SiH3/CoSi(100) (Co/Si termination, acac precoverage 2.6 × 10¹⁴ cm⁻²), 1.56 nm² cell, acac: acetylacetonate
functional: rev-vdW-DF2
remark: this method missed its lab check on clean surfaces
formation energy relative to SiH4(g) and H2(g): -0.35 eV

EtSH adsorbed on bare anatase TiO2(001), non-dissociative adsorption, θ = 0.78 nm⁻²
functional: HSE06-D3//r²SCAN+rVV10
remark: not checked against measurements; the real surface's reconstruction is left out; the surface is metastable, as it has a lower form; at best metastable, as a reacted form is lower in r2SCAN+rVV10; a bond of the surface opens
Ead (negative values indicate attraction to the surface): -1.34 eV

hydroxylated m-HfO2(-111) (2.3 terminal OH and 2.3 μ-OH per nm²), band of the Hf-O stretch of OH bonded to Hf (mixed with the torsion of OH bonded to Hf; one mode per cell) at the reacting site before the step O-H* + GaEt3 → O-GaEt2* + C2H6, 1.3 nm² per periodic cell
functional: r²SCAN+rVV10
remark: not checked against measurements
IIR per cell (E ⊥ surface): 2.7 km/mol

β-Si3N4(0001) with 6.0 NH2/nm² and 6.0 NH/nm², band of the twist of CH2 bonded to C and N (mixed with the rock of CH3 bonded to C; the lower in wavenumber of 2 such; one mode per cell) at the reacting site before the step N-Hf(NH2)(NEtMe)2* + NH3 → N-Hf(NH2)2(NEtMe)* + HNEtMe (earlier: Hf(NEtMe)4 binds at N-H and loses NEtMe as HNEtMe, then NH3 replaces the grafted group's NEtMe with NH2, releasing HNEtMe), 1.5 nm² per periodic cell
functional: r²SCAN+rVV10
remark: such values missed their lab check in r2SCAN+rVV10
ω_harm: 1294 1/cm

amorphous 10:1:1 indium-gallium-zinc oxide, O atom (of a hydroxyl; neighbours In at 2.25 Å (which has 6 O), In at 2.27 Å (6 O), In at 2.28 Å (6 O); H at 0.983 Å; 0.98 Å from the defect) at interstitial H (charge +1; as a hydroxyl; nearest metals In at 2.8 Å, In at 2.9 Å, In at 2.9 Å, In at 3.0 Å and In at 3.0 Å), broadening width 1 eV, energies corrected to reproduce the experimental peak in ZnO
functional: r²SCAN with a full core hole
remark: not checked against measurements; a learned potential made the glass; includes a lasting rearrangement of the glass
maximum cross-section σ_max of the 1st of 3 O K-edge absorption peaks: 0.84 Mb
absolute height of the 2nd of 3 peaks in the oxygen K-edge absorption spectrum: 1.17 Mb
peak absorption cross section σ_peak at the oxygen K edge (3rd peak out of 3): 0.52 Mb

α-cristobalite SiO2(101) surface with 4.9 single silanol groups/nm², reaction O-Zr(NMe2)2(OH)* + H2O → O-Zr(NMe2)(OH)2* + HNMe2 (co-reactant's ligand exchange; following O-H* + Zr(NMe2)4 → O-Zr(NMe2)3* + HNMe2 and then O-Zr(NMe2)3* + H2O → O-Zr(NMe2)2(OH)* + HNMe2; the grafted Zr is bonded to one O and one OH of the surface), A_cell = 1.63 nm²
functional: r²SCAN+rVV10
remark: not checked against measurements
ΔE_ads of the pre-reaction complex (negative when bound): -0.85 eV
net energy change from isolated reactants to isolated products: -0.37 eV
ΔE from infinitely separated reactants to infinitely separated products for the best of the sites tested: -0.67 eV
pre-desorption reaction energy E_rxn (vs. separated reactants): -1.33 eV
energy required to desorb the gaseous product: 0.96 eV

Hf at one Si site 0.3 Å deep in the Si-terminated C49-TiSi2(021) slab, axes a < c < b
functional: r²SCAN+rVV10 on rescaled rev-vdW-DF2 geometries
remark: the same calculation in rev-vdW-DF2 missed its lab check on pure metals; the real surface would probably be partly covered by its own adatoms
E_sub (Hf replacing Si, solid Hf and Si as references): 0.81 eV
energy of segregation from the corresponding site 5.1 Å deep to this site (negative if favorable): -1.17 eV

wurtzite ZnO (0001) slab model (space group P63mc, 10 cation layers, no substrate), 2×2 lateral supercell (A = 36 Å²), F⁻ anions added on the positive polar face and H⁺ cations on the negative one, 2 per face
functional: r²SCAN+rVV10
remark: not checked against measurements; sensitive to the arrangement of H
vacuum level step across the film (positive-polarization side minus negative-polarization side): 2.48 eV

W(110) with 0.5 ML O in threefold hollows, (2×1), recoil ejection of O from the surface, O on top of the slab, bound to the surface by 3 O-W bonds, kicked 50° off the outward normal along a random unobstructed azimuth, 1.13 nm² lateral cell, 0 K
functional: PBEsol on r²SCAN geometries
remark: the same calculation in r2SCAN missed its lab check on differences between elements' cohesive energies
frozen-geometry removal energy E_rem of neutral O: 7.95 eV

amorphous InGaZnO4 with an amorphous HfO2 overlayer, O atom (bonded to 4 Hf at 2.11 to 2.36 Å; 2.7 Å from the defect's centre; 3.4 Å into the amorphous HfO2 from the interface) at an O vacancy (charge +2; 1.9 Å into the amorphous HfO2 from the interface) in a stack
functional: hybrid DFT (HSE06)
remark: one small model of the interface; includes a wider rearrangement of the stack; atoms move off their sites; the defect has rebonded away from its first site
ground-state IAO charge of O: -0.80 e

amorphous In-Ga-Zn oxide (In:Ga:Zn = 2:3:1), O atom (bonded to 1 In, 1 Ga and 1 Zn; 3.63 Å from the defect) at an O vacancy (charge +2; the missing O was bonded to 1 In and 2 Ga; nearest metals Ga at 1.9 Å, In at 2.0 Å, Ga at 2.2 Å, In at 2.9 Å and Ga at 3.6 Å)
functional: HSE06 on r²SCAN geometries
remark: such values missed their lab check; a learned potential made the glass; includes a lasting rearrangement of the glass
¹⁷O NMR quadrupolar coupling parameter C_Q: 4.97 MHz

product-side complex on the gas-phase ligand-exchange pathway from TaH3I2 + AlH3 to TaH4I + AlH2I, singlet state
functional: r²SCAN-D4//ωB97X-D3(BJ)
remark: not checked against measurements
ΔH(298 K) relative to separated reactants: -153.4 kJ/mol

gaseous SiMe2I, name: iododimethylsilicon
functional: binary-encounter-Bethe (BEB) theory on G0W0 levels//ωB97X-D3(BJ)
remark: not checked against measurements
energy of the electron-impact ionisation cross-section maximum: 60 eV

H at an interstitial site in amorphous In-Sn-Zn oxide (In:Sn:Zn = 4:1:1 at. ratio)
functional: DD-PBE0
remark: a learned potential made the glass; not checked against measurements; some of its traps are shallow in r2SCAN, and may ionise in a larger cell
standard deviation over samples of the +1/-1 transition level, between each charge's most stable site: 0.10 eV

gas-phase conversion of SnCl4 to Sn(OOH)Cl3 via protonolysis by H2O2 with release of HCl
functional: PW6B95-D3(BJ)//ωB97X-D3(BJ)
remark: the same calculation in ωB97M-V missed its lab check on activation energies
activation enthalpy at 298 K relative to the separated reactants on the singlet surface: 66.3 kJ/mol

Mg-doped wurtzite ZnS with Mg on 16.7% of cation sites, σ = 0, single SQS configuration, Zn40Mg8S48
functional: DFT (LDA)
remark: not checked against measurements
a-axis lattice parameter: 3.777 Å
unit-cell edge c: 6.187 Å